barium copper fluoride Ba2CuF6 (space group #64), (110) slab, F-terminated, with Ba beneath by DFT (r2SCAN) -> out-of-plane displacement of outer fluorine atoms (positive away from the slab centre) -0.58 angstrom
Ba2IrIn intermetallic (space group #8) by r2SCAN+rVV10 -> distance between the nearest iridium and indium atoms 2.69 angstrom, distance between the nearest barium and iridium atoms 3.16 angstrom
Sb8Se9S3 (space group P-1), (012) surface, ending in SeS over 4 Sb, from the bulk band edges by r2SCAN+rVV10 -> conduction band minimum below the vacuum level 4.25 eV
MgAlO(PO4) (space group P21/c), (100) surface, ending in Mg over O by DFT (r2SCAN) -> out-of-plane displacement of outer magnesium atoms (positive away from the slab centre) -1.25 angstrom
α-quartz SiO2 (space group P3221), Mg on Si's site next to interstitial Cu by hybrid DFT (HSE06) (remark: Mg_Si–Cu_i(0) can rearrange into a lower defect; Mg_Si–Cu_i can rearrange into a lower defect) -> magnetic moment (q = 0) 1 μB
thorium ruthenium phosphide ThRu4P12 (space group #204), (110) slab, P-terminated, with 2 P beneath and, on the other side, terminated by 2 P, with Ru2P2 beneath by DFT (r2SCAN) -> mean specific surface energy 1.74 J/m², average tensile surface stress (τ_11 + τ_22)/2 0.2 N/m
beta-CuAgPO4, (001) slab, Cu-terminated, with 2 O beneath, from the bulk band edges by DFT (r2SCAN) -> ionization energy 6.94 eV
D023 Pd3Mn (space group #139), (101) slab, terminated by half a layer of Pd, with Mn, Pd and Pd beneath by DFT (r2SCAN) -> WF 4.35 eV